Computed values

r2SCAN with HSE06 band edges predicts that O vacancy in hexagonal Y(OH)3 (P63/m) (remark: further charges may be stable) has a (0/2+) level relative to the valence band maximum of 2.87 eV and a (0/2+) level's depth below the conduction band minimum of 2.68 eV.